InBr, sheet by DFT (r2SCAN) -> calculated E$_{gap}$ 2.9 eV